Computed values

| formula | case | theory | max. KE of any other atom (E_PKA = 6.91 eV) [eV] | max. KE of any other atom (E_PKA = 8.29 eV) [eV] | max. KE of any other atom (E_PKA = 9.95 eV) [eV] | max. KE of any other atom (E_PKA = 10.9 eV) [eV] | max. KE of any other atom (E_PKA = 11.9 eV) [eV] |
|---|---|---|---|---|---|---|---|
| InGaAs2 | knocked-on indium atom, [1 0.68 -0.52] kick in CuAu-ordered zinc blende, 144-atom cell, T = 0 K, struck atom bonded to 4 As, 62° from the nearest bond, line passing 1.3 Å from the As atom 4.7 Å ahead | r²SCAN molecular dynamics | 2.3 | 2.0 | 0.7 | 0.8 | 0.9 |